Simulation summary

r2SCAN+rVV10 gives triclinic C10H5BrO3 [No. 2] an electrons per atom (filled shells, Br 4p) of 5.0 and a band centre from the valence band top (filled shells, Br 4p) of -1.99 eV.

r2SCAN gives Y2Pd4Ga3Sn [P-4m2] a states at Fermi level with spin-orbit coupling of 0.52 per eV per atom.

r2SCAN+rVV10 gives hexagonal CmBr2 [No. 194] a mean Bader basin volume (Cm) of 23.7 Å³ and a mean Bader basin volume (Br) of 33.7 Å³.

r2SCAN predicts that YScCu2Ge2 [P-3m1] has a quadrupole coupling size (Ge) of 12.1 MHz and a highest NQR line (Ge) of 2.02 MHz.